We ran r2SCAN on Ba2Cs2AsSb in P4mm (at 0.5 gigapascals) and found that its volume per atom is 47.8 A^3/atom.